We ran PBEsol on the polar Pca2₁ phase of HfO2 with 6.25 cat.% Ca and compensating vacancies on 3.12% of O sites ((001) film at -2% biaxial strain, one quasi-random Hf30Ca2O62 cell, uniform polarization reversal with the polar and spacer layers swapping roles) (remark: not checked against measurements) and found that its polarisation switching barrier is 72.4 meV per formula unit, its ΔE between final and initial polarization states, E_final − E_initial, with dopants kept on their original sites is 54.7 meV per formula unit and its spontaneous polarization Ps (half the switched charge along c) is 52.2 μC cm⁻². When the 13 O atoms (those within 4 Å of the defect) at an O vacancy holding one H (charge +1; as H on metal; the missing O was bonded to 2 Ga and 1 Zn; nearest metals Ga at 1.5 Å, Ga at 2.1 Å, Zn at 2.3 Å, Ga at 3.3 Å and Ga at 3.4 Å) in amorphous Ga-Zn-O with Ga:Zn = 1:1 is calculated with r2SCAN (remark: not checked against measurements; a learned potential made the glass; without the cell's charged background, about 0.2 eV higher per unit of positive charge), the average O 1s XPS binding-energy shift (initial-state approximation, referenced to the same atoms without the defect) is 0.12 eV. When the band of the bend of OH bonded to three Hf (mixed with the antisymmetric Mo-O stretch of O bonded to Hf and Mo; motion of the slab's own bonds; the lower in wavenumber of 2 such; one mode per cell) at the reacting site after the step O-H* + O-MoO2Cl* → (O)2MoO2* + HCl (earlier: MoO2Cl2 binds at O-H and loses Cl as HCl) on hydroxylated monoclinic HfO2(-111), with 2.3 terminal OH and 2.3 bridging OH per nm² (1.3 nm² cell) is calculated with PBEsol (remark: such values missed their lab check in r2SCAN+rVV10; other bonds also changed, which the equation doesn't show; the product may have lower forms; less sure, as it couples to atoms that were held), the ν̃_harm is 641 cm⁻¹. When a palladium-on-tin substitution in rutile O2Sn in P42/mnm (charge -1, spin 1/2, about C2h symmetry, nucleus: O with 1 Pd at 2.03 Å and 2 Sn at 2.05 Å, 2.03 Å from the atom with the most spin, mean of 2 alike) is calculated with PBEsol on HSE06 geometries, the isotropic ¹⁷O hyperfine constant A_iso is -35.3 MHz, the axial component of the ¹⁷O hyperfine tensor, (A∥ − A_iso)/2 is -2.25 MHz, the nuclear quadrupole coupling constant of ¹⁷O is 8.12 MHz and the local spin population from Voronoi analysis is 0.016 electrons. When a pair made of a substitutional sulfur atom and fluorine in an interstitial position in diamond cubic Si in Fd-3m (charge 0, C1 but nearly Cs symmetry) is calculated with HSE06 at r2SCAN's lattice, the F-Si bond distance at the defect in the 64-site cell with one k-point is 1.624 Å and the average distance between the defect S and its 3 neighbouring Si atoms in a supercell of 64 lattice sites sampled at a single k-point is 2.307 Å. We ran r2SCAN on the Si_Cu + O_i defect complex in Al2Cu in I4/mcm (θ phase structure, 96-site supercell, 3.82 Å apart, sharing 1 host neighbour, O beside 4 Al) (remark: not checked against measurements; the lone Si has another site of nearly the same energy) and found that its binding energy Eb (positive values indicate an attractive interaction) is -0.061 eV. When the reaction Ge-O-H* + SiH(NMe2)3 → Ge-O-SiH(NMe2)2* + HNMe2 (next cycle's ligand exchange; following O-H* + GeCl4 → O-GeCl3* + HCl and then O-GeCl3* + H2O → O-GeCl2(OH)* + HCl and then O-GeCl2(OH)* + H2O → O-GeCl(OH)2* + HCl and then O-GeCl(OH)2* + H2O → O-Ge(OH)3* + HCl; the grafted Ge is bonded to one O of the surface) on α-cristobalite SiO2(101) with 4.9 single silanols per nm² (1.63 nm² cell) is calculated with rev-vdW-DF2//r2SCAN+rVV10 (remark: not checked against measurements), the binding energy of the reactant to the surface (negative if bound) is -1.13 eV, the overall reaction energy ΔE (isolated reactants → isolated products) is -0.97 eV, the reaction energy from separated reactants to separated products at the most favorable site found is -1.10 eV, the net energy change for adsorption plus surface reaction, starting from separated reactants and excluding product desorption is -1.47 eV and the gaseous product desorption energy is 0.50 eV. We ran r2SCAN+rVV10 on the reaction Cu(PMe3)* + PMe3(g) → Cu(PMe3)2* at a top Cu atom (originally bonded to 3 Cl) on (110)-oriented CuCl surface (1.60 nm² cell) (remark: not checked against measurements; a state may be metastable; the whole slab distorted, so it may not be the real surface) and found that its ligand uptake energy (negative = exothermic) is -1.08 eV. We ran transition-state theory with Eckart tunneling on PBE0-D3(BJ)//ωB97X-D3(BJ) on the gas-phase abstraction Ir(EtCp)(CO)2 + H → Ir(cyclo[C(CHCH3)CHCHCHCH])(CO)2 + H2 (remark: not checked against measurements) and found that its log₁₀ of the second-order rate constant (cm³ molecule⁻¹ s⁻¹) in the infinite-pressure limit at 100 °C is -12.5, its log₁₀ of the second-order rate constant (cm³ molecule⁻¹ s⁻¹) in the infinite-pressure limit at 200 °C is -12.2, its log₁₀ of the second-order rate constant (cm³ molecule⁻¹ s⁻¹) in the infinite-pressure limit at 300 °C is -11.9 and its log₁₀ of the second-order rate constant (cm³ molecule⁻¹ s⁻¹) in the infinite-pressure limit at 400 °C is -11.7. We ran r2SCAN on an excess Y atom dissolved in OSG (SiCOH) with 1 methyl : 3 Si (charge +1, mean over cells' lowest sites) (remark: this method missed its lab check; the glass is a bond-switching model) and found that its NN distance around Y is 2.06 Å. We ran r2SCAN on rescaled PBEsol geometries on a freestanding (111) thin film (t = 1 nm) of Ni in Fm-3m (5 atomic layers) (remark: this method missed its lab check on elements' work functions) and found that its work function Φ is 4.85 eV. We ran LAK on r2SCAN geometries on an O atom (bonded to 1 In and 2 Ga; 2.81 Å from the defect) at an O vacancy with one H 2.3 Å away (charge -1; as H on metal; the missing O was bonded to 2 In and 2 Zn; the metals nearest to the vacant site are Zn at 1.6 Å, In at 1.8 Å, Zn at 1.9 Å, In at 2.3 Å and Ga at 3.4 Å) in amorphous InGaZnO4 (cooled at 270 K/ps) (remark: such values missed their lab check; a learned potential made the glass; it may ionize in a larger cell; metals trap two of the electrons, and in HSE06 such forms are almost never as stable as charge +1) and found that its ¹⁷O quadrupolar coupling constant C_Q is 3.75 MHz. When a pair made of a nitrogen-on-phosphorus substitution and an oxygen-on-phosphorus substitution in ZB InP (charge 0, spin 1/2, about Cs symmetry, nucleus: O with 3 In at 2.19 to 2.20 Å, part of the defect, 3.15 Å from the atom with the most spin) is calculated with DD-PBE0 on HSE06 geometries, the isotropic ¹⁷O hyperfine constant A_iso is -99.3 MHz, the axial component of the ¹⁷O hyperfine tensor, (A∥ − A_iso)/2 is -5.12 MHz, the nuclear quadrupole coupling constant of ¹⁷O is 5.53 MHz and the local spin population from Voronoi analysis is 0.075 electrons. We ran r2SCAN+rVV10 on a SnS2-supported SnSSe layer (Se-Sn-S bottom to top) in AbC BcA registry (sites lettered from the bottom, anions in capitals, strained to a common lattice) (remark: not checked against measurements) and found that its relative stacking energy (AbC AbC taken as zero) is 9.69 meV per unit cell, its van der Waals gap (distance between facing atomic planes) is 3.199 Å, its potential step (top vacuum minus bottom vacuum) is -278.8 mV, its ω_shear (rigid layers) is 15.0 cm⁻¹, its interlayer breathing mode of rigid layers is 29.6 cm⁻¹ and its 2D electron density lost by the bottom layer to the top layer is -0.90 ×10¹² cm⁻². We ran HSE06 (relaxed in HSE06) + transition-state theory with r2SCAN prefactors on H interstitial in amorphous In-Zn-O (In:Zn = 1:1) (mean over sites) (remark: a learned potential made the glass; not checked against measurements; leaves out hops that are too fast for the theory, which lowers the mean) and found that its log10 proton hopping rate [s⁻¹], lowest-Ea jump to a neighboring O, charge +1, 400 °C is 8.1. When the reaction InCH3(g) → InCH3* (adsorption of a growth species) on c(4×4)α reconstruction of clean GaAs(001) (1.28 nm² cell) is calculated with HSE06-D3(BJ)//r2SCAN+rVV10 (remark: not checked against measurements; a bond of the slab itself opens), the energy change on adsorption ΔE is -2.29 eV. We ran PBE0-D3(BJ)//ωB97X-D3(BJ) on gaseous SiMe3(hfac) (name: (hexafluoroacetylacetonato)trimethylsilane) (remark: not checked against measurements) and found that its ionisation energy (vertical) is 9.79 eV, its AIE (cation is a loosely bound fragment complex) is 8.37 eV, its vertical EA is 1.05 eV, its AEA is 1.66 eV and its vertical detachment energy (VDE) of the anion is 2.18 eV. We ran HSE06 ΔSCF on r2SCAN+rVV10 geometries on a surface O atom (bonded to 2 Zr, and to W of the adsorbate; 0.2 Å above the adsorbate-free surface's top heavy atom) beside reacted WCl6 (split into Cl5W (on O and Zr) and Cl (on Zr)) on clean m-ZrO2(-111) (coverage 0.75 per nm²) (remark: its lab check passed, but had no case like this; other products may be lower; less sure, as electrons probably drifted into a level that the hole pulls down) and found that its EB(O 1s) (adsorbate-free surface E_vac = 0, calibrated to one experimental line) is 537.05 eV and its O 1s binding energy shift relative to the substrate peak is 1.88 eV. We ran HSE06 on a pair made of a chlorine-on-carbon substitution and a vanadium-on-silicon substitution in 4H-CSi in P63mc (on the hexagonal site of C and the hexagonal site of Si, net spin 2 μB at charge 0 and 3 μB at charge -1, in a metastable form at charge 0) (remark: the spin is unsure; depends on the cell's size; such barriers missed their lab check, and real ones can be far lower) and found that its classical thermal barrier for electron capture from the 1D configuration-coordinate model, starting charge state 0 is 0.00 eV and its Marcus-theory energy barrier to electron capture, initial charge 0 is 0.00 eV. We ran r2SCAN on missing N atom near the interface of amorphous Al2O3 with amorphous Si3N4 (4.1 Å into the amorphous Si3N4 from interface 2, at a site bonded to 2 Si) (remark: one site in one model; one charge is only metastable; the glass itself may hold the carrier; its rebonding leaves an atom further out short of a bond; the same calculation in HSE06 missed its lab check) and found that its +2/+1 trap level above the valence band edge of amorphous Si3N4 is -0.47 eV. When the band of the Mo-Cl stretch of Cl bonded to Mo (one mode per cell) at the reacting site after the step MoO2Cl2 → MoO2Cl* + Cl* on clean (100) surface of copper (1.0 nm² cell) is calculated with r2SCAN+rVV10 (remark: not checked against measurements; the product may have lower forms), the surface-normal component of the infrared intensity per cell is 39 km/mol. We ran optB88-vdW//rev-vdW-DF2 on cleavage of WCl5* into WCl4* + Cl* on a tetragonal WSi2(112) slab terminated by Si and pre-covered by 4.8 CH3 per nm² (1.24 nm² cell) (remark: the same calculation in rev-vdW-DF2 missed its lab check on clean surfaces' barriers; the surface itself rearranges; the layer rearranges into a higher form than its reference, and a lower one may exist; getting through the layer probably has a higher barrier; it binds differently on the clean surface) and found that its ΔETS relative to the clean surface (gas-phase reference for both) is 2.72 eV. We ran B2GP-PLYP-D3(BJ)//ωB97X-D3(BJ) on the gas-phase ion-pair formation e⁻ + La(SiMe3)Cl2 → La(SiMe3)Cl⁺ (rearranged) + Cl⁻ + e⁻ (remark: not checked against measurements) and found that its thermochemical threshold at 0 K is 7.12 eV. We ran G0W0@ωB97X-D3(BJ)//ωB97X-D3(BJ) on gaseous GaMe(PH3) (name: methyl(phosphine)gallium) (remark: not checked against measurements) and found that its BE of occupied level 8 (levels counted from the highest, degeneracies grouped) is 25.2 eV.